DFT results

crystal & symmetry & case & method & static permittivity entered in the AMSET transport calculation & effective polar optical phonon energy [meV] \\
\hline
chalcopyrite As$_{2}$MgSn & - & - & phonons at Γ and the response to a field (r²SCAN+rVV10) & 12.0 & 31 \\
MgZnSe2 & P-4m2 & - & phonons at Γ and the response to a field (r²SCAN+rVV10) & 8.0 & 35 \\
Sb$_{2}$Se$_{2}$Te & #166 & - & phonons at Γ and the response to a field (r²SCAN+rVV10) & 246.3 & 20 \\
Ga8O5(BO4)(BO3)3 & Cm & - & phonons at Γ and the response to a field (r²SCAN) & 7.8 & 70 \\
Cu$_{2}$S$_{2}$Se$_{2}$SiZn & #1 & temperature: 600, bands: hse06, carriers: holes, doping: 19 & phonons at Γ and the response to a field (r²SCAN) & 9.7 & 35 \\
rock-salt MgSe & - & - & phonons at Γ and the response to a field (r²SCAN) & 17.2 & 39 \\
Na$_{3}$Sb & #194 & - & phonons at Γ and the response to a field (r²SCAN+rVV10) & 12.3 & 19 \\
KNbSe$_{2}$ & #194 & - & phonons at Γ and the response to a field (r²SCAN+rVV10) & 12.3 & 24 \\